DFT results

Formula  Case  Method  Remark  Result
clean Ru(0001) surface  reaction MoO2Cl2 → MoO2Cl* + Cl* at a full inhibitor layer of ethanol (bound by EtOH → C2H5O* + ½ H2; 5.7 per nm²), surface cell area 1.57 nm²  r²SCAN+rVV10  not checked against measurements; the inhibitors move aside, over an unknown barrier; the top may be a constrained point on the way into the layer  transition-state energy relative to the separated reactants -0.14 eV
amorphous SiO2 with 4.1×10¹⁴ OH/cm²  reaction O-H* + HfCp(NMe2)3 → O-Hf(C5H5)(NMe2)2* + HNMe2 (HfCp(NMe2)3 = (cyclopentadienyl)tris(dimethylamido)hafnium) at a full inhibitor layer of trimethoxy(phenyl)silane (bound by SiPh(OMe)3 + H* → SiC8H11O2* + CH4O; 2.1 per nm²), less one molecule per cell,, surface cell area 1.45 nm²  rev-vdW-DF2//r²SCAN+rVV10  not checked against measurements; one patch of a glass that a learned potential made; the reference layer relaxed to a lower form; the slab has a lower form  transition-state energy relative to the separated reactants -0.65 eV; activation energy from the adsorbed state 0.35 eV; ΔETS, inhibited minus uninhibited surface, each at its best site 0.81 eV; reaction energy to the adsorbed products, relative to the separated reactants -1.38 eV; ΔE_rxn (separated reactants → separated products) -1.26 eV
amorphous HfO2 with 6.7×10¹⁴ OH/cm²  reaction O-H* + Hf(MeCp)2Me(OMe) → O-Hf(MeCp)2(OMe)* + CH4 (Hf(MeCp)2Me(OMe) = methoxo(methyl)bis(methylcyclopentadienyl)hafnium) at a full inhibitor layer of butylphosphonic acid (bound by BuPO3H2 + OH* → PC4H10O3* + H2O; 3.3 per nm²), less one molecule per cell,, surface cell area 1.19 nm²  optB88-vdW//r²SCAN+rVV10  not checked against measurements; an unconfirmed saddle; one patch of a glass that a learned potential made  transition-state energy relative to the separated reactants -0.57 eV; activation energy from the adsorbed state 0.83 eV; ΔETS, inhibited minus uninhibited surface, each at its best site 0.08 eV
bare W(110)  reaction Hf(MeCp)2Me(OMe) → Hf(MeCp)2(OMe)* + Me* (Hf(MeCp)2Me(OMe) = methoxo(methyl)bis(methylcyclopentadienyl)hafnium) at a full inhibitor layer of trimethoxy(propyl)silane (bound by Si(nPr)(OMe)3 → SiC5H13O2* + CH2O* + ½ H2; 2.0 per nm²), 1.48 nm² cell  r²SCAN+rVV10  not checked against measurements; an unconfirmed saddle; the inhibitors move aside, over an unknown barrier  transition-state energy relative to the separated reactants 0.99 eV; activation energy from the adsorbed state 2.11 eV; ΔETS, inhibited minus uninhibited surface, each at its best site 4.08 eV
amorphous Si3N4 surface with 4.3 NH2 nm⁻² and 4.3 NH nm⁻²  reaction [C5HF6O2]* + Hf(NMe2)4 → NMe2* + [C5HF6O2]Hf(NMe2)3 (Hf(NMe2)4 = tetrakis(dimethylamido)hafnium) at a full inhibitor layer of hexafluoroacetylacetone (enol) (bound by Hhfac + NH2* → C5HO2F6* + NH3; 1.7 per nm²), surface cell area 1.16 nm²  r²SCAN+rVV10  not checked against measurements; its edge-sharing tetrahedra may be unusually reactive; one patch of a glass that a learned potential made; the slab has a lower form  transition-state energy relative to the separated reactants 1.23 eV; activation energy from the adsorbed state 1.99 eV; reaction energy to the adsorbed products, relative to the separated reactants -2.06 eV; ΔE_rxn (separated reactants → separated products) -0.95 eV
amorphous Al2O3 with 7.2×10¹⁴ OH/cm²  reaction O-H* + hexyne → O-(hexyne·H)* (hexyne = 3-hexyne), surface cell area 1.11 nm²  r²SCAN+rVV10  this method missed its lab check on barriers; a lower path may exist; one patch of a glass that a learned potential made; the slab has a lower form  transition-state energy relative to the separated reactants 0.93 eV